First-principles data

formula	space group	case	theory	remark	result
isolated slab with 6 metal-atom layers built from bulk ferroelectric Pca21 Hf0.5Zr0.5O2 in the (001) orientation	-	polar axis c, Hf and Zr in alternate planes, 1×2 cell, with 2 × (OH⁻ added on the positive face and H⁺ added on the negative face), doped with 1 Y for Hf and 1 interstitial H per 53 Å² cell, dopants in the middle layers	r2SCAN+rVV10	not checked against measurements	dissolution energy of bixbyite Y2O3 and H2O in the host, releasing monoclinic HfO2 -0.130 eV per Y
monolayer PbGeSSe in the SnS structure (Ge, Se above, Pb, S below)	-	in a form with the polar displacement along the diagonal, on its own relaxed lattice	DFT-PBEsol	not checked against measurements	energy difference ΔE relative to the polar phase 4.52 meV per 4-atom cell
the reaction IrCl3* → IrCl2* + Cl* on Ir(111) precovered with 4.8 C2H5 per nm²	-	1.03 nm² cell	rev-vdW-DF2	the layer rearranges into a higher form than its reference, and a lower one may exist	d(Ir–Cl) at the transition state for the bond being cleaved 2.74 angstrom; magnitude of the TS imaginary frequency with the slab atoms held fixed 68 1/cm; Q_ads^TS (Bader, net) -0.68 e; ZPE correction to E_a,fwd -0.02 eV
monoclinic HfO2(001) on amorphous SiO2	-	Si atom (bonded to 4 O at 1.62 to 1.67 Å; 5.1 Å from the defect's centre; 0.6 Å into the amorphous SiO2 from the interface) at interstitial H (charge +1; 0.6 Å into the amorphous SiO2 from the interface) in a stack	HSE06 ΔSCF	atoms' shifts narrowly missed their lab check; one small model of the interface; the frozen core made Si's shifts 12% too large in test molecules	ΔE_B(Si 2p) relative to the same atom in the defect-free system 0.30 eV
the reaction Ni(Me-amd)2(g) + Al(C2H5)3(g) → Ni(s) + Al(Me-amd)(C2H5)2(g) + CH3NC(CH3)NCH2(g) + C2H6(g)	-	Me-amd: N,N'-dimethylacetamidinate	ωB97M(2) with measured sublimation enthalpies	the same calculation in ωB97M-V missed its lab check	reaction enthalpy at 298 K -1.27 eV
gaseous CuH(acac)	-	name: (acetylacetonato)hydridocopper	G0W0@ωB97X-D3(BJ)//ωB97X-D3(BJ)	not checked against measurements	binding energy of occupied level 7 counted down from the HOMO, degenerate levels counted once 11.3 eV; binding energy of occupied level 8 counted down from the HOMO, degenerate levels counted once 11.5 eV; binding energy of occupied level 9 counted down from the HOMO, degenerate levels counted once 11.8 eV; binding energy of occupied level 10 counted down from the HOMO, degenerate levels counted once 11.9 eV; binding energy of occupied level 11 counted down from the HOMO, degenerate levels counted once 12.3 eV; binding energy of occupied level 12 counted down from the HOMO, degenerate levels counted once 12.4 eV
(101) surface of α-cristobalite SiO2 with 4.9 Q³ silanols/nm²	-	band of the bend of OH bonded to Hf and Si (one mode per cell) at the reacting site after the step O-SiMe3* + HfCl4 → O-HfCl3* + SiMe3Cl (earlier: SiMe3(NMe2) binds at O-H and loses NMe2 as HNMe2), 1.6 nm² cell	rev-vdW-DF2	not checked against measurements; the product may have lower forms	surface-normal component of the infrared intensity per cell 110 km/mol
adsorbate-free Ru(0001)	-	band of the rock of CH3 bonded to Si (mixed with the rock of CH3 bonded to Ru and Si; one mode per cell) at the reacting site after the step SiHMe3 → SiMe3* + H*, 1.0 nm² cell	rev-vdW-DF2	such values missed their lab check in r2SCAN+rVV10; the product may have lower forms	harm. freq. 804 1/cm
HfZrO4	Pc	vacancy of Hf, net spin 0 μB at charge -2 and 1 μB at charge -3, in a metastable form at charge -3	DFT-HSE06	a lower electronic state was found; one charge is never the lowest (negative U); one vibration describes it poorly; such values missed their lab check	Huang–Rhys factor in charge state -2, starting from the geometry of charge state -3 33; ħΩ (charge -2, -2/-3 configuration coordinate) 88 meV; ħΩ (charge -3, -2/-3 configuration coordinate) 50 meV
HfO2/SiO2 on Si(110)	-	O atom (bonded to 1 H at 1.00 Å, 1 Si at 1.70 Å and 1 Hf at 2.26 Å; bonded to the added H; at the SiO2/HfO2 interface nearest the channel's lower face) at interstitial H (charge +1; 0.2 Å into the amorphous SiO2 from the SiO2/HfO2 interface nearest the channel's lower face) in a stack	r2SCAN ΔSCF on HSE06 geometries	atoms' shifts narrowly missed their lab check; one small model of the interface	ΔE_B(O 1s) relative to the average inside the defect-free amorphous SiO2 on the upper channel surface 1.29 eV
hafnium oxide	Pca21	defect pair of Si at the Hf position and Si at the Hf position (Si_Hf–Si_Hf), charge +1, spin 1/2, about C1 symmetry, nucleus: Si with 5 O at 1.69 to 1.81 Å, part of the defect, 1.81 Å from the atom with the most spin	DFT-HSE06	a lower, rearranged state exists; the electron may be partly the host's own; the isotropic part lacks core polarization	²⁹Si Fermi contact term 32.2 MHz; A_dip(²⁹Si) (A∥ = A_iso + 2A_dip) -0.47 MHz
In-Zn-O in the amorphous phase (In:Zn at. ratio 1:5)	-	Zn atom (bonded to 3 O and 1 H; to 4 O without the defect; 1.97 Å from the defect) at an O vacancy holding one H (charge +1; as H on metal; the missing O was bonded to 4 Zn; nearest metals Zn at 1.9 Å, Zn at 2.0 Å, Zn at 2.0 Å, Zn at 2.6 Å and In at 3.0 Å)	HSE06 on r2SCAN geometries	such values missed their lab check; a learned potential made the glass	electric quadrupole interaction constant C_Q(⁶⁷Zn) 35.8 MHz
first saddle point on the reaction path for Ge–O bond rupture by H3PO4 in water-solvated Ge(OH)3-OGe(OH)3 (cluster model for GeO2)	-	6 further explicit waters, etchant at 1 mol/L, associative path; at this point: Ge-O forms	ωB97M-V/SMD//B3LYP-D4	-	WBI of the Ge–O bond to the leaving group 0.72; q_IAO(central Ge) 1.76 e; intrinsic atomic orbital (IAO) charge of the departing oxygen -0.91 e; Wiberg bond order of the Ge–O bond being formed 0.18
a-InGaZnO (In:Ga:Zn = 5:1:6)	-	O atom (of a hydroxyl; neighbours In at 2.17 Å (which has 5 O), Zn at 2.25 Å (5 O), In at 2.37 Å (5 O); H at 0.973 Å; 0.97 Å from the defect) at an O vacancy holding two H (charge +2; as one H on metal and a hydroxyl; the missing O was bonded to 1 In and 2 Zn; nearest metals Zn at 1.9 Å, Zn at 2.0 Å, In at 2.2 Å, Zn at 2.7 Å and Zn at 3.1 Å)	r2SCAN ΔSCF	a learned potential made the glass; without the cell's charged background, about 0.2 eV higher per unit of positive charge	O 1s core-level shift (CLS) from the mean O binding energy in the pristine film 1.31 eV
Pca2₁ HfO2 with 6.25% La on cation sites, compensated by vacancies on 1.56% of O sites	-	(111) film at -2% biaxial strain, one quasi-random Hf30La2O63 cell, uniform polarization reversal with the polar and spacer layers swapping roles	DFT (LDA)	not checked against measurements	energy barrier for polarization reversal 60.0 meV per formula unit; reaction energy of polarization switching, E_final − E_initial, without dopant rearrangement 33.2 meV per formula unit; P_s along c (ΔP/2) 54.8 μC/cm²
Si–C scission (cluster: Si(OH)3-CH3, model for: low-k OSG, etchant: aq. OH⁻)	-	6 further explicit waters, etchant at 1 mol/L, associative path	PBE0-D3(BJ)/SMD//B3LYP-D4	this method missed its lab check	Gibbs free energy of association of the separated reactants into the reactant complex at 25 °C -14.7 kJ/mol; free energy of TS1 (Si–O formation with H transfer) relative to the isolated reactants at 25 °C 58.8 kJ/mol; Gibbs energy of the addition intermediate at 25 °C measured from the isolated reactants 37.0 kJ/mol; G(TS2) − ΣG(isolated reactants) for Si–C bond breaking with H transfer at 25 °C 128.7 kJ/mol; Gibbs free energy of the product complex relative to the separated reactants at 25 °C -96.6 kJ/mol
glassy In2O3	-	reaction In-O + H2S → In-SH + H-O of one molecule with one In-O bond, at one 2.1 Å bond picked as typical, with the attacked In bonded to 5 O, and the leaving O to 4 In at angles of 99°, 106° and 126° to the bond	r2SCAN+rVV10	this method missed its lab check on reaction energies; a learned potential made the glass; other bonds change too; the search is unsure in glasses with a metal; includes a lasting rearrangement of the glass	reaction energy relative to the gas-phase molecule and the pristine glass (negative = exothermic) 2.67 eV
Rh	Fm-3m	cleavage through a sheet of Sn on Rh sites in the (111) plane, 4.0 Sn per nm² or 1 per 4 primitive cells of the plane, neutral cell, cut between atomic planes 2.19 Å apart	r2SCAN+rVV10 on r2SCAN geometries	not checked against measurements	energy per unit cross-sectional area to cleave into two relaxed surfaces 4.49 J/m^2
MgZnO2 (Pmc21) with Si on 3.12% of the Mg sites (6.6×10²⁰ cm⁻³)	-	ordered alloy, periodic array of neutral dopants, at the undoped r2SCAN lattice, no spin-orbit coupling	TASK on r2SCAN geometries	not checked against measurements	number of free electrons donated by each dopant atom 2
borophosphosilicate glass (Si28B6P4O75, B:P:Si = 3:2:14)	-	reaction P=O + HCl → P(Cl)-OH of one molecule with one P=O bond, at one 1.45 Å bond picked as typical, with the attacked P bonded to O at 1.45, O at 1.56, O at 1.56 and O at 1.58 Å, and the double bond's O to 1 P	PBE0-D3(BJ) on r2SCAN+rVV10 geometries	the same calculation in r2SCAN+rVV10 missed its lab check on reaction energies; the glass is a bond-switching model; includes a lasting rearrangement of the glass	reaction energy relative to the gas-phase molecule and the pristine glass (negative = exothermic) 0.64 eV
In-Ga-O in the amorphous phase (In:Ga at. ratio 3:1)	-	In atom (bonded to 6 O; 2.83 Å from the defect) at an O vacancy holding two H (charge +2; as one H on metal and a hydroxyl; the missing O was bonded to 4 In; nearest metals In at 2.2 Å, In at 2.2 Å, In at 2.2 Å, In at 2.7 Å and In at 3.8 Å)	HSE06 on r2SCAN geometries	such values missed their lab check, which had only other elements; a learned potential made the glass	¹¹⁵In NQCC (C_Q) 268 MHz
Si2N2O	Cmc21	N on O's site next to O on N's site, charge +1, spin 1/2, about C1 symmetry, nucleus: Si with 4 N at 1.70 to 1.72 Å, 1.7 Å from the atom with the most spin	PBEsol on HSE06 geometries	the isotropic part lacks core polarization	²⁹Si Fermi contact term 22.8 MHz; A_dip(²⁹Si) (A∥ = A_iso + 2A_dip) -0.89 MHz
gas-phase exchange SiH2F2 + SiH4 = 2 SiH3F	-	-	ωB97X-D3(BJ)	-	r(Si–H) for the bond formed in the product 1.48 angstrom; Mayer bond order of the product's new silicon–hydrogen bond 0.95; r(Si–F) for the bond formed in the product 1.61 angstrom; Mayer bond order of the product's new silicon–fluorine bond 1.06; q(Si) (Hirshfeld, product) 0.43 e
[Hg(C3H4N2)2(H2O)3]2+ (solvent: water)	-	square pyramidal, singlet, ligand bound by 2 ring N, protonated at ring N ×2; ligand, in any protonation state: imidazole	ωB97M-V/SMD//B3LYP-D4 with 12 explicit outer waters	-	total IAO charge of the explicit outer hydration shell 0.33 e